Q: What does TASK give for Mn3PdTi4 (space group P4/mmm) (+1.6% uniaxial strain along [110]) (remark: doubtful)?
A: The magnetization M is 0.43 μ_B/atom.